Computed values

- Fe2HfSi2 in Pbcm, (010) surface, 3.5 Å film: vdW-DF-C09 electronic DOS in a window of about ±0.2 eV centered on the Fermi energy 0.742 states/eV per atom, degree of spin polarisation around EF -21.70 %, maximum atom-resolved spin moment 1.360 μ_B